Simulation summary

AgP$_3$O$_8$ (C2/m), platinum substituting for silver (Pt$_\text{Ag}$), 1 in every 4 substituted; GGA-PBEsol; substitution energy E$_{sub}$: 3.0 eV
RuW$_2$Ta$_3$ (P4/mmm); HISS+SOC; density of states N(E) averaged over approximately E$_F$ ± 0.2 eV: 0.300 states/eV per atom
In$_2$Sc$_2$LuYO (Cmcm); GGA-PBEsol (remark: doubtful: it relaxed to a cell whose proportions differ from the given one's by over 8%); formation enthalpy: -1.2 eV atom⁻¹
AlB2-type VB$_2$, sodium substituting for vanadium (Na$_\text{V}$), 1 in every 8 substituted; DFT-LDA (remark: doubtful: it includes the strain energy of another functional's geometry); substitution energy E$_{sub}$: 3.7 eV
GaZr$_4$GeC$_2$ (P-6m2), neutral native zirconium interstitial (Zr$_\text{i}$), 32-atom cell, chemical potentials of the pure elements; MACE-MPA-0 (machine-learned potential); formation energy: 0.6 eV
Ag$_8$MgSr$_3$ (Cm); r²SCAN; cell length a: 9.990 Å; b-axis length: 5.767 Å; unit-cell parameter c: 10.08 Å
sulvanite-type VCu$_3$Te$_4$, platinum substituting for copper (Pt$_\text{Cu}$), 1 in every 12 substituted; PBEsol+DMFT; maximum PM-phase persistent d-shell moment: 0.141 Bohr magnetons; largest equal-time local magnetic moment of any d shell: 1.894 Bohr magnetons
SnGeS$_2$Se$_2$ (Cm), 2D form, thickness 1 layer; r2SCAN+D3(BJ); reciprocal of the direction-averaged inverse hole effective mass: 0.542 m_0
(110) MoTa$_3$Si$_2$ surface (Fmm2), film 4.3 angstroms in thickness; DFT-LDA; density of states N(E) averaged over approximately E$_F$ ± 0.2 eV: 0.721 states/eV per atom
Hg$_2$MgSTeSe (P1); HSE; VRH shear modulus G: 16.48 GPa; Young's modulus (Voigt–Reuss–Hill average): 44.32 GPa; alloy formation enthalpy from the Cm parent compounds MgHg$_2$STe$_2$ and MgHg$_2$SSe$_2$: -7.569 meV atom⁻¹; ν (Hill average): 0.345; longitudinal wave velocity of the polycrystalline aggregate: 3.315 km s⁻¹; transverse elastic wave velocity in the polycrystal: 1.614 km s⁻¹
LaYRuCu (F-43m); r²SCAN; density of states N(E) averaged over approximately E$_F$ ± 0.2 eV: 0.638 states/eV per atom; mean carrier speed at the Fermi energy: 4.855 10⁵ m/s
TaWMo4Al2 (R-3m); r²SCAN; density of states N(E) averaged over approximately E$_F$ ± 0.4 eV: 0.915 states/eV per atom
(100) Rh$_2$Mg$_2$Sr surface (P4/mbm), film 3.9 angstroms in thickness; HSE (remark: doubtful); E$_{vac}$ − E$_F$: 3.1 eV
Ir5Rh4 (I4/mmm), (001) surface, 7.6 Å film; r²SCAN; E$_{vac}$ − E$_F$: 5.4 eV
ScCr2Ga4 (I4/mmm), (101) surface, 11.8 Å film; MACE-MPA-0 (machine-learned potential); γ$_{surf}$: 1.2 J/m^2
Y2LuScS6 (C2/m); PET-OMat-S (machine-learned potential); mean atomic volume: 22 Å^3/atom
CaMg3F8 (Immm); PET-OMat-S+D3(BJ) (machine-learned potential); mean atomic volume: 12 Å^3/atom
Ti5Ru3CoCu3 (P4mm), neutral Ru vacancy (site 2 of 3), 48-atom cell; r²SCAN; density of states N(E) averaged over approximately E$_F$ ± 0.4 eV: 0.833 states/eV per atom; spin polarization near E$_F$: -6.20 %; total magnetic moment per cell: 3.372 Bohr magnetons; max. atomic spin moment m$_s$: 1.635 Bohr magnetons
(0001) Zn$_3$Cu$_2$Rh$_2$ surface (R-3m), film 18.1 angstroms in thickness; GGA-PBEsol; γ$_{surf}$: 1.6 J/m^2
LaZrNi2Ge2 (P-3m1), (11-20) surface, 4.2 Å film; vdW-DF-C09; density of states N(E) averaged over approximately E$_F$ ± 0.2 eV: 0.983 states/eV per atom
Cd$_2$Si$_2$PAs$_3$ (C2); PET-MAD-S 1.6+D3(BJ) (machine-learned potential); K$_0$: 70 GPa
ZnPt$_4$La (F-43m); HISS; density of states N(E) averaged over approximately E$_F$ ± 0.4 eV: 0.272 states/eV per atom
Zr4In2N (I41/amd), (101) surface, 8.7 Å film; GGA-PBEsol; E$_{vac}$ − E$_F$: 3.4 eV
GaIn$_7$PAs$_7$ (P1), neutral gallium antisite on the arsenic site (Ga$_\text{As}$) (site 4 of 7), 32-atom cell, chemical potentials of the pure elements; GGA-PBEsol (remark: doubtful); formation energy: 1.6 eV